Calculated properties

Within PET-MAD-S 1.6 (machine-learned potential), Ir3Al [I4/mcm, tetragonal] ((001)-plane biaxial strain: -1%) is found to have a volume of 14 Å³/atom.
CSe [Pnma, orthorhombic] (external pressure of 1 GPa) was studied in r²SCAN+rVV10, where its hole mass (harmonic mean over directions) equals 1.448 m_e.
Ni2Au3CuSn6 [P-31m] (+0.5% biaxial strain in the (0001) plane) was studied in r2SCAN meta-GGA (remark: doubtful: the average over energy may be far from the value at the Fermi level itself, and can even change the other way), where its density of states within about 0.4 eV of the Fermi level equals 0.389 states/eV per atom.
MgTaO2 [C2/m, monoclinic] was studied in OFR2, where its volume equals 10 Å³/atom.
CN2OTe2 [P212121] was studied in HSE06+D3(BJ), where its computed band gap equals 0.9 eV.
CS2 [P42/mnm, tetragonal] was studied in r²SCAN+rVV10 (remark: doubtful), where its mean electron effective mass equals 1.13 m_e.
Within r²SCAN+SOC, ordered LaGe0.25Si0.75 [Pmm2, orthorhombic] (ε_biax = +1.5% in the (001) plane, all other strains zero) is found to have a density of states within about 0.2 eV of the Fermi level of 0.862 states/eV per atom.
Within HSE12+SOC, LaPdPb2 [Cmcm, orthorhombic] (remark: doubtful: the k-mesh, or the interpolation on it, may be too coarse) is found to have a density of states within about 0.2 eV of the Fermi level of 0.341 states/eV per atom.